tetragonal ordered In<sub>0.5</sub>Ga<sub>0.5</sub>Sn (P4/mmm), zinc on the gallium site (Zn<sub>Ga</sub>), 1 out of 8 | r2SCAN+D3(BJ)-ATM (remark: doubtful: the k-mesh, or the interpolation on it, may be too coarse) | substitution energy 0.68 eV
monoclinic ordered W<sub>0.5</sub>Mo<sub>0.5</sub>Pt (Pm), tantalum on the molybdenum site (Ta<sub>Mo</sub>) (next to 2 Mo, 8 Pt and 2 W), 1 out of 8 | PET-OMat-S (machine-learned potential) | substitution energy -0.64 eV
cubic Mo<sub>3</sub>Al<sub>2</sub>C (P4<sub>1</sub>32), manganese on the molybdenum site (Mn<sub>Mo</sub>), 1 out of 12 | DFT-HSE06 (remark: doubtful: the cell isn't fully relaxed) | substitution energy -0.03 eV
triclinic WSe<sub>6</sub>ICl<sub>6</sub> (P-1), phosphorus on the selenium site (P<sub>Se</sub>) (site 3 of 3), 1 out of 12 | rVV10 | substitution energy 0.34 eV
orthorhombic Ga<sub>4</sub>Al<sub>3</sub>As<sub>7</sub> (Imm2), sulfur on the arsenic site (S<sub>As</sub>) (site 4 of 7), 1 out of 14 | DFT-HSE06 | substitution energy 0.79 eV
orthorhombic Zr<sub>3</sub>Fe<sub>2</sub>Si<sub>3</sub> (Cmcm), germanium on the silicon site (Ge<sub>Si</sub>) (next to 2 Fe and 7 Zr), 1 out of 18 | DFT-PBEsol | substitution energy 0.19 eV
orthorhombic SrSnO<sub>3</sub> (Imma), vanadium on the tin site, 1 out of 6 | DFT-PBEsol | substitution energy -1.82 eV
rhombohedral GeAs<sub>2</sub>Te<sub>4</sub> (R-3m), copper on the germanium site (Cu<sub>Ge</sub>), 1 out of 4 | r2SCAN+rVV10 | substitution energy 0.34 eV
trigonal Ba<sub>7</sub>Al<sub>13</sub> (P-3m1), silicon on the aluminum site (Si<sub>Al</sub>) (6-fold site), 1 out of 26 | optPBE-vdW (remark: doubtful: it includes the strain energy of another functional's geometry) | substitution energy 0.05 eV
orthorhombic NbPdSi (Pnma), platinum on the palladium site (Pt<sub>Pd</sub>), 1 out of 8 | PET-OMat-S (machine-learned potential) | substitution energy -0.38 eV
tetragonal TiRuPtAl (P4mm), niobium on the titanium site (Nb<sub>Ti</sub>), 1 out of 8 | r2SCAN+SOC | substitution energy 1.48 eV
orthorhombic MgYCu (Pbcm), aluminum on the magnesium site (Al<sub>Mg</sub>), 1 out of 8 | SG4 | substitution energy -0.70 eV